DFT results

## Cu₃Ge(100)/4H SiC(101̄0)
r²SCAN+rVV10 results
shortest nearest-neighbour distance across the interface: 1.98 Å
interface dipole (ID): -0.15 eV

## Au(001) on Ta3N5(110) (pseudobrookite structure)
r²SCAN+rVV10 results
remark: this method failed its lab check
work of separation: 1.20 J m⁻²
work of adhesion W_ad (at most 2γ_metal): 1.20 J m⁻²
Young's contact angle: 98 degrees

## Te in place of Ge or Si at the interface of PtSi(110) on Si0.5Ge0.5(111), 1.25×10¹⁴ per cm²
DFT-HSE06 results
remark: a nearly equal site gives another shift; the Fermi level reaches a band edge; a lone dopant may differ; an idealized interface; the same calculation in r2SCAN failed its lab check
ΔΦ_Bn (doped − undoped): -0.69 eV

## F-43m BAs(110) on Pbcm PbO(100)
r²SCAN+rVV10 results
work of separation: 0.27 J m⁻²
shortest nearest-neighbour distance across the interface: 3.48 Å
interface dipole (ID): 0.22 eV

## a-SiO₂/largely crystalline HfO₂ with a dipole layer of mixed oxide, 75% V plus 25% Y
DFT-r2SCAN results
remark: a learned potential made the glass
ΔVt: -0.318 V
increase in total thickness (Δd): 3.408 Å
E_form per cation w.r.t. crystalline oxide: -0.240 eV

## Mo₃Ga(100) deposited on Fe₂O₃(101̄1)
r²SCAN+rVV10 with HSE06 band edges results
remark: this method failed a lab check: a barrier's change between two metals on one substrate
φ_Bn: 1.08 eV
φ_Bp: 2.36 eV

## Pm-3m RbAu(110) on P21/c HfO2(10-1)
r²SCAN+rVV10 with HSE06 band edges results
band offset VBM(film) − VBM(substrate): 3.60 eV
band offset CBM(film) − CBM(substrate): -1.88 eV

## PdSi on Si(111), with segregated Al
r²SCAN with HSE06 band edges results
remark: this method failed its lab check
φ_Bn: 0.64 eV
φ_Bp: 0.48 eV

## P-31m Ta2N(0001) on Pa-3 SrN2O6(111)
r²SCAN+rVV10 with HSE06 band edges results
remark: this method failed a lab check: a barrier's change between two metals on one substrate
φ_Bn: 0.86 eV
φ_Bp: 4.92 eV

## trigonal Si₃N₄(101̄0)/GdTaO₄(001)
r²SCAN+rVV10 results
work of separation: 2.63 J m⁻²
shortest nearest-neighbour distance across the interface: 1.60 Å
interface dipole (ID): 1.63 eV

## Cmcm NbB(001) on P-3m1 Pd3P2S8(0001)
r²SCAN+rVV10 results
remark: this method failed a lab check: work of separation
work of separation: 2.21 J m⁻²

## P-6m2 GaSe(0001) on Ibam SiS2(100)
r²SCAN+rVV10 with HSE06 band edges results
band offset VBM(film) − VBM(substrate): 1.57 eV
band offset CBM(film) − CBM(substrate): -0.52 eV

## CaCrO₄(110)/SrSe(100)
r²SCAN+rVV10 results
work of separation: 0.48 J m⁻²
shortest nearest-neighbour distance across the interface: 2.49 Å
interface dipole (ID): 0.64 eV

## Ir₃Si₄(100) deposited on MgO(100)
r²SCAN+rVV10 with HSE06 band edges results
remark: this method failed a lab check: a barrier's change between two metals on one substrate
φ_Bn: 2.22 eV
φ_Bp: 4.48 eV

## ZnSiAs₂(100) on top of AlGaAs₂(001) [zincblende (100)], fit 4
r²SCAN+rVV10 with dielectric-dependent hybrid r²SCAN band edges results
remark: not checked against measurements
band offset VBM(film) − VBM(substrate): 0.20 eV
band offset CBM(film) − CBM(substrate): 0.12 eV

## Pnma PtSi(011) on Cmc21 BaMgF4(010)
r²SCAN+rVV10 results
shortest nearest-neighbour distance across the interface: 1.75 Å
interface dipole (ID): 1.85 eV

## Rh₃Se₈/4H-SiC(0001̄) Schottky contact
r²SCAN with HSE06 band edges results
remark: this method failed its lab check
φ_Bn: 1.81 eV
φ_Bp: 1.33 eV

## Bi(0001) in contact with Sr₂TiO₄(001) (K2NiF4 type)
r²SCAN+rVV10 with HSE06 band edges results
φ_Bn: 2.04 eV

## SiGe (50% Ge)/SiSn (9.375% Sn) grown on Si₀.₅Ge₀.₅(110)
HSE06+SOC results
band offset CBM(second layer) − CBM(first layer): -0.240 eV
band offset VBM(first layer) − VBM(second layer): 0.113 eV
calculated bandgap of the first layer: 0.991 eV
calculated bandgap of the second layer: 0.863 eV

## P42/mnm RuO2(110) on Imma Zn2SnO4(001) [spinel (100)]
r²SCAN+rVV10 results
remark: this method failed a lab check: work of separation
work of separation: 1.25 J m⁻²

## NiGe/H-terminated diamond(001) Schottky contact
DFT-r2SCAN results
interface energy: 1.67 J m⁻²

## C in place of Si at the interface of C54-TiSi2(010) on Si(001), 1.35×10¹⁴ per cm²
DFT-HSE06 results
remark: another sort of site lies lower; the contact is strongly strained; an idealized interface; the same calculation in r2SCAN failed its lab check
energy change on moving the impurity from the main interface site to a substitutional site in the silicon interior: 1.09 eV
solute energy relative to the main interface site (Si site, third atomic layer on the Si side): 0.55 eV
energy at the substitutional site in the second Si atomic layer relative to the main interface site: 0.00 eV
E(interstitial at interface) − E(main interface site): -0.38 eV
ΔE(X_Si, bulk C54-TiSi₂), referenced to the main interface site: 3.25 eV

## Ag(111) in contact with BaO(001) (rock salt type)
r²SCAN+rVV10 results
remark: this method failed a lab check: a work of adhesion's change between two substrates
work of separation: 0.65 J m⁻²
work of adhesion W_ad (at most 2γ_metal): 0.65 J m⁻²
Young's contact angle: 119 degrees

## AlAsSb (81.25% Sb)/GaAsSb (68.75% Sb) grown on InAs(001)
HSE06+SOC results
band offset CBM(second layer) − CBM(first layer): -0.650 eV
band offset VBM(first layer) − VBM(second layer): -0.469 eV
calculated bandgap of the first layer: 1.472 eV
calculated bandgap of the second layer: 0.353 eV